Calculated properties

Task: estimate the DFT-r2SCAN result for Cr_Si at the Si core of the Lomer edge dislocation in silicon carbide (space group F$\bar{4}$3m) (Burgers vector 1/2⟨110⟩, line along ⟨110⟩, glide plane (001), core structure: 5/7 ring, one defect per 12.3 Å of line) (remark: this method missed its lab check in Si; the crystal between the cell's cores is strongly sheared).
Answer: E$_b$ to the dislocation (q = 0, E$_b$ > 0 attractive) 0.72 eV